{"compound": "K₂SeI₄", "space_group": "I4/mmm", "method": "r2SCAN+SOC", "enthalpy of formation [eV atom⁻¹]": -1.1}
{"compound": "SnSi₅C₄Ge₂", "space_group": "P3m1", "method": "GGA-PBEsol", "softest optical mode frequency at q = 0 (negative if unstable) [cm^-1]": 36.28}